First-principles data

With HSE, we obtain for trigonal BeCd₂MgTe₄ [P3m1] (same cell size and shape as MgBeZn₂Te₄) a calculated smallest valence-to-conduction band gap at the same k-point of 2.348 eV and a hole effective mass (harmonic mean over directions) of 0.384 m_e.